Computed values

formula; case; method; remark; result
amorphous-phase InGaZnO4; "O atom (bonded to 2 In and 1 Ga; 3.13 Å from the defect) at an O vacancy holding two H (charge 0; as two H on metals; the missing O was bonded to 1 In, 1 Ga and 1 Zn; nearest metals Ga at 1.8 Å, Zn at 2.2 Å, In at 2.3 Å, Zn at 2.8 Å and Ga at 3.6 Å)"; HSE06 on r²SCAN geometries; "such values missed their lab check; a learned potential made the glass; includes a lasting rearrangement of the glass"; NQCC C_Q for ¹⁷O 6.86 MHz
amorphous indium zinc oxide with an atomic In:Zn ratio of 1:1; "O atom (bonded to 2 In and 2 Zn; 2.84 Å from the defect) at interstitial H (charge -1; as H on metal; nearest metals Zn at 1.7 Å, In at 1.9 Å, Zn at 2.5 Å, Zn at 3.2 Å and In at 3.3 Å)"; HSE06 on r²SCAN geometries; "such values missed their lab check; a learned potential made the glass; usually not the lowest form at this charge"; NQCC C_Q for ¹⁷O 1.07 MHz
amorphous In-Ga-Zn-O (In:Ga:Zn = 10:1:1); "O atom (bonded to 3 In and 1 Zn; 2.83 Å from the defect) at an O vacancy holding one H (charge +1; as H on metal; the missing O was bonded to 4 In; nearest metals In at 2.1 Å, In at 2.2 Å, In at 2.3 Å, In at 2.6 Å and In at 3.5 Å)"; LAK on r²SCAN geometries; "such values missed their lab check; a learned potential made the glass"; NQCC C_Q for ¹⁷O -2.57 MHz
amorphous In-Ga-Zn-O (In:Ga:Zn = 1:3:2); "O atom (bonded to 1 In, 2 Ga and 1 Zn; 2.96 Å from the defect) at an O vacancy holding one H (charge +1; as H on metal; the missing O was bonded to 2 In and 1 Ga; nearest metals Ga at 1.8 Å, In at 2.1 Å, In at 2.2 Å, Ga at 3.1 Å and Ga at 3.2 Å)"; LAK on r²SCAN geometries; "such values missed their lab check; a learned potential made the glass"; NQCC C_Q for ¹⁷O -1.37 MHz
amorphous-phase In2O3; "O atom (bonded to 3 In; 2.25 Å from the defect) at interstitial H (charge -1; as a hydroxyl; nearest metals In at 2.7 Å, In at 2.8 Å, In at 2.9 Å, In at 3.0 Å and In at 3.1 Å)"; LAK on r²SCAN geometries; "such values missed their lab check; a learned potential made the glass; it may ionize in a larger cell; metals trap two of the electrons, and in HSE06 such forms are almost never as stable as charge +1"; NQCC C_Q for ¹⁷O -4.53 MHz
amorphous In-Ga-Zn-O (In:Ga:Zn = 2:3:1); "O atom (bonded to 3 Ga; 2.77 Å from the defect) at an O vacancy (charge 0; the missing O was bonded to 1 In and 2 Ga; nearest metals Ga at 1.5 Å, Ga at 1.5 Å, In at 2.3 Å, Ga at 2.7 Å and Ga at 3.5 Å)"; r2SCAN; "such values missed their lab check; a learned potential made the glass"; "NQCC C_Q for ¹⁷O 5.27 MHz; asymmetry ηQ of the quadrupole coupling tensor 0.06"
amorphous In-Ga oxide (In:Ga = 3:1); "O atom (bonded to 3 In; 3.08 Å from the defect) at interstitial H (charge -1; as a hydroxyl; nearest metals Ga at 2.5 Å, In at 2.6 Å, In at 2.9 Å, Ga at 3.0 Å and In at 3.1 Å)"; HSE06 on r²SCAN geometries; "such values missed their lab check; a learned potential made the glass; metals trap two of the electrons, and in HSE06 such forms are almost never as stable as charge +1"; NQCC C_Q for ¹⁷O 4.04 MHz
amorphous indium gallium oxide with an atomic In:Ga ratio of 1:1; "O atom (bonded to 2 In; 3.81 Å from the defect) at an O vacancy (charge 0; the missing O was bonded to 3 In; nearest metals In at 1.8 Å, In at 2.0 Å, In at 2.0 Å, Ga at 3.2 Å and In at 3.6 Å)"; r2SCAN; "such values missed their lab check; a learned potential made the glass"; "NQCC C_Q for ¹⁷O 5.80 MHz; asymmetry ηQ of the quadrupole coupling tensor 0.66"
amorphous In-Ga-Zn-O (In:Ga:Zn = 3:1:2); O atom (bonded to 3 In at 2.08 to 2.10 Å), quenched structure 4, no defects; r2SCAN; "such values missed their lab check; a learned potential made the glass"; "NQCC C_Q for ¹⁷O 5.01 MHz; asymmetry ηQ of the quadrupole coupling tensor 0.54"
amorphous In-Ga-Zn-O (In:Ga:Zn = 3:1:1); O atom (bonded to 2 In and 1 Ga at 1.86 to 2.16 Å), quenched structure 2, no defects; r²SCAN with semicore states; "such values missed their lab check; a learned potential made the glass"; NQCC C_Q for ¹⁷O 2.09 MHz
amorphous In-Ga-Zn-O (In:Ga:Zn = 1:1:4); "O atom (bonded to 2 Ga and 1 Zn; 2.79 Å from the defect) at an O vacancy holding one H (charge +1; as H on metal; the missing O was bonded to 1 Ga and 2 Zn; nearest metals Ga at 1.7 Å, Zn at 1.9 Å, Zn at 2.9 Å, Ga at 3.4 Å and Zn at 3.4 Å)"; HSE06 on r²SCAN geometries; "such values missed their lab check; a learned potential made the glass"; NQCC C_Q for ¹⁷O 5.22 MHz
amorphous In-Ga-Zn-O (In:Ga:Zn = 1:3:6); "O atom (bonded to 1 In and 2 Zn; to 1 In and 3 Zn without the defect; 3.35 Å from the defect) at an O vacancy (charge +2; the missing O was bonded to 1 Ga and 3 Zn; nearest metals Zn at 2.1 Å, Ga at 2.3 Å, Zn at 2.5 Å, Zn at 2.6 Å and Zn at 3.1 Å)"; r2SCAN; "such values missed their lab check; a learned potential made the glass; includes a lasting rearrangement of the glass"; "NQCC C_Q for ¹⁷O 4.12 MHz; asymmetry ηQ of the quadrupole coupling tensor 0.67"